Q: What does r2SCAN give for NiAs-type ZrTe [P63/mmc]?
A: The shear modulus is 57 GPa and the Young's modulus is 143 GPa.

Task: estimate the r2SCAN result for Pb3NiSc5 [P63/mcm].
Answer: energy of formation -0.56 eV/atom

Task: estimate the r2SCAN result for OsZrTe [F-43m].
Answer: volume 21.1 Å³/atom

Task: estimate the HSE06 result for TlCs3F6 [R-3].
Answer: theoretical least direct gap 6.04 eV

Q: What does r2SCAN+rVV10 give for lutetium oxide bromide (LuOBr) [R-3m]?
A: The energy above competing phases is -83 meV/atom.

Task: estimate the the RPA on formation and cohesion (on PBEsol's orbitals) result for Sn2In2Ba3 [Immm] (remark: from fcc In and white Sn).
Answer: formation energy by the RPA -0.67 eV per atom

Q: What does r2SCAN+rVV10 give for InPO4·H2O [P-1]?
A: The density is 4.17 g/cm³, the energy above competing phases is -8 meV/atom and the cohesive energy is 4.70 eV/atom.
When it is measured, the density is 4.088 g/cm³ (triclinic, calculated from X-ray cell).

Q: What does r2SCAN give for Ga4CaBaO8 [Imm2]?
A: The density is 4.97 g/cm³, the energy above competing phases is -10 meV/atom and the cohesive energy is 5.20 eV/atom.